When NH2 adsorbed on monolayer WSe2 (freestanding) (adsorbed without dissociation, 0.66/nm²) is calculated with r2SCAN+rVV10, the min. nonbonded d(N···Se), N in adsorbate, Se in surface is 2.87 Å and the largest change in nitrogen-hydrogen bond length on adsorption is 0.001 Å.